Computed values

Calculations on gaseous As(SiH3)⁻ (anion of: (silyl)arsenic) with ωB97M-V//ωB97X-D3(BJ) yield a ground-state spin multiplicity (2S + 1) of 2. Calculations on gaseous Nb(NtBu)Cl2⁺ (cation of: (tert-butylimido)dichloroniobium) with ωB97M-V//ωB97X-D3(BJ) yield a ground-state spin multiplicity (2S + 1) of 1. Calculations on gaseous Mo(NH2)3⁻ (anion of: triamidomolybdenum) with ωB97M-V//ωB97X-D3(BJ) yield a ground-state spin multiplicity (2S + 1) of 3. With ωB97M-V//ωB97X-D3(BJ), we obtain for gaseous TiMeF2⁻ (anion of: difluoro(methyl)titanium) (remark: a ground state's spin is unsure) a ground-state spin multiplicity (2S + 1) of 3. With ωB97M-V//ωB97X-D3(BJ), we obtain for gaseous AsBr⁻ (anion of: arsenic monobromide) a ground-state spin multiplicity (2S + 1) of 2. Calculations on gaseous Rh(acac)(C2H4)⁻ (anion of: (acetylacetonato)(ethylene)rhodium) with ωB97M-V//ωB97X-D3(BJ) yield a ground-state spin multiplicity (2S + 1) of 2. With ωB97M-V//ωB97X-D3(BJ), we obtain for gaseous MoFCl3 (name: trichlorofluoromolybdenum) a ground-state spin multiplicity (2S + 1) of 3. Calculations on gaseous MnCl(CO)4⁻ (anion of: tetracarbonylchloromanganese) with ωB97M-V//ωB97X-D3(BJ) yield a ground-state spin multiplicity (2S + 1) of 2.